Calculated properties

[derived from DFT (r2SCAN)] Mn2MoP12 [C2/c, no. 15]: band gap of the r2SCAN starting point for G0W0 = 0.24 eV
[derived from DFT (r2SCAN)] CdLi2SiS4 [Pmn21, no. 31]: band gap of the r2SCAN starting point for G0W0 = 3.22 eV
[derived from DFT (r2SCAN)] Bi2Cu4O5 [Pnna]: band gap of the r2SCAN starting point for G0W0 = 1.33 eV
[derived from DFT (r2SCAN)] Ag4Bi2O5 [Pnna]: band gap of the r2SCAN starting point for G0W0 = 2.03 eV